Calculated properties

At the MS0 level, La2YLuO6 (P-6m2) shows a CBM effective mass of 0.54 m0.
According to DFT (LDA), ordered Cd0.5Zn0.5S0.75Se0.25 (R3m) has a CBM effective mass of 0.12 m0.
At the GLLB-SC level, Ga2BP3 (P3m1) (remark: doubtful) shows a CBM effective mass of 0.26 m0.
According to DFT (PBEsol), potassium hexafluorotantalate (Fm-3m) (remark: doubtful) has a CBM effective mass of 7.39 m0.
According to TASK, ordered SrTe0.25Se0.75 (R-3m) has a CBM effective mass of 0.39 m0.
According to DFT (r2SCAN), strontium zinc oxide (Cmcm) has a CBM effective mass of 0.33 m0.
At the HISS level, Pb2InO3F (P4/nmm) shows a CBM effective mass of 0.50 m0.
According to DFT (PBEsol), AgLaTe2 (R-3m) has a CBM effective mass of 0.60 m0.
At the DFT (PBEsol) level, Na2ZnO2 (I4/mmm) shows a CBM effective mass of 0.48 m0.
At the DFT (r2SCAN) level, MgAs2 (I4122) shows a CBM effective mass of 0.16 m0.
At the MGGAC level, PbCd2S3 (Imm2) shows a CBM effective mass of 0.65 m0.
According to DFT (PBEsol), PbGeTeO6 (P312) has a CBM effective mass of 0.41 m0.